| formula | space group | system | method | remark | result |
|---|---|---|---|---|---|
| sapphire (alumina) | - | point defect H_i, direction-averaged, defect charge -1, carrier-phonon scattering not included | HSE06 (partly with r²SCAN force constants) + T-matrix and Boltzmann transport | the same calculation in r2SCAN missed its lab check on dopants that give free carriers; the defect's scattering is probably a little low | lattice thermal conductivity (LTC) with 1 × 10^17 defects/cm^3 at room temperature 37.3 W m⁻¹ K⁻¹; κph (T = 300 K, n_def = 1 × 10¹⁸ cm⁻³) 37.3 W m⁻¹ K⁻¹; lattice thermal conductivity κl (300 K, 1e19 defects/cm³) 36.7 W m⁻¹ K⁻¹; phononic thermal conductivity at room temperature with 1 × 10²⁰ defects per cubic centimeter 32.2 W m⁻¹ K⁻¹; κph (T = 300 K, n_def = 1 × 10²¹ cm⁻³) 19.5 W m⁻¹ K⁻¹ |
| 3C-silicon carbide | - | point defect Nb_Si, 1×10²⁰ cm⁻³ of defects in the +1 charge state, neglecting phonon-carrier scattering | HSE06 (partly with r²SCAN force constants) + T-matrix and Boltzmann transport | the same calculation in r2SCAN missed its lab check on dopants that give free carriers; the defect's scattering is probably a little low; may not be converged in the phonon mesh; from a small supercell, whose images affect the defect strongly | lattice thermal conductivity κL at room temperature for a boundary mean free path of 20 nm 30.5 W m⁻¹ K⁻¹; lattice thermal conductivity κL at room temperature for a boundary mean free path of 100 nm 65.5 W m⁻¹ K⁻¹; lattice thermal conductivity κL at room temperature for a boundary mean free path of 1000 nm 105 W m⁻¹ K⁻¹ |
| wurtzite aluminum nitride | P63mc, no. 186 | point defect H_i, defect charge +1, conc. 1E20 cm-3, w/o free-carrier scattering, directional avg. | PBEsol (partly with r²SCAN force constants) + T-matrix and Boltzmann transport | the same calculation in r2SCAN missed its lab check on dopants that give free carriers; the defect's scattering is probably a little low; rough, as an atom is too loosely held to be harmonic | lattice thermal conductivity κL at room temperature for a boundary mean free path of 20 nm 27.3 W m⁻¹ K⁻¹; lattice thermal conductivity κL at room temperature for a boundary mean free path of 100 nm 56.8 W m⁻¹ K⁻¹; lattice thermal conductivity κL at room temperature for a boundary mean free path of 1000 nm 88.7 W m⁻¹ K⁻¹ |
| monoclinic hafnium oxide | - | point defect Ti_Hf, neutral, 1e20 defects/cm³, axes a < b < c | PBEsol (partly with r²SCAN force constants) + T-matrix and Boltzmann transport | the same calculation in r2SCAN missed its lab check; the host's anharmonic force constants fit less well than usual | κL along a at room temperature 12.2 W m⁻¹ K⁻¹; κph (∥ b, T = 300 K) 14.0 W m⁻¹ K⁻¹; phonon thermal conductivity normal to the (001) plane at room temperature 10.6 W m⁻¹ K⁻¹ |